{"compound": "HfO2", "space_group": "Pca21", "system": "Ta on Hf's site, net spin 0 μB at charge -3 and 1 μB at charge -4", "method": "HISS", "remark": "such barriers missed their lab check, and real ones can be far lower", "classical electron-capture energy barrier from the crossing of the configuration-coordinate curves, initial charge -3 [eV]": 0.04, "Marcus-theory energy barrier to electron capture, initial charge -3 [eV]": 0.05}
{"compound": "Ru(0001), with a quarter layer of O in hcp hollows (2×2)", "system": "C atom (bonded to 3 H and Hf, and to Ru of the surface) of intact adsorbed HfCp2Me2, coverage 0.99 per nm²", "method": "r2SCAN ΔSCF on r2SCAN+rVV10 geometries", "remark": "not checked against measurements; at best metastable, as a reacted form is lower", "core-level C 1s binding-energy shift (relative to C bonded to 3 H and Hf in gaseous HfCp2Me2, after adding the adsorbate-free surface's work function) [eV]": 0.74, "initial-state part of the C 1s shift (relative to C bonded to 3 H and Hf in gaseous HfCp2Me2, after adding the adsorbate-free surface's work function) [eV]": 3.04, "final-state (screening) part of the C 1s shift (relative to C bonded to 3 H and Hf in gaseous HfCp2Me2, after adding the adsorbate-free surface's work function) [eV]": -2.30}
{"compound": "Si(100)-(2×1):H with H–Si–Si–H dimers", "system": "Cl atom (in Cl3In; bonded to In; one of 2 alike) of reacted InCl3 (inserted into a surface Si-Si bond), surface coverage 0.85 nm⁻²", "method": "r2SCAN ΔSCF on r2SCAN+rVV10 geometries", "remark": "its lab check passed, but had no case like this; other products may be lower", "binding energy Eb of the chlorine 2p3/2 level with respect to the vacuum level of the surface without adsorbates (calibrated to one measured line) [eV]": 202.71}
{"compound": "wurtzite aluminium nitride", "space_group": "#186", "system": "Sb interstitial (Sb_i), in the energetically most favorable arrangement on its migration route", "method": "HSE06", "remark": "depends on the cell's size; a rival form or path lies close; not checked against measurements", "algebraically smallest eigenvalue of Pij, the elastic dipole tensor, in the -1 charge state with EF at the valence-band edge (positive if the crystal expands) [eV]": 31.5, "median eigenvalue of Pij for q = -1 and EF = Ev (positive = lattice expansion) [eV]": 38.5, "largest principal elastic dipole component, q = -1, Fermi level referenced to and set at the VBM (positive sign for lattice dilation) [eV]": 45.9}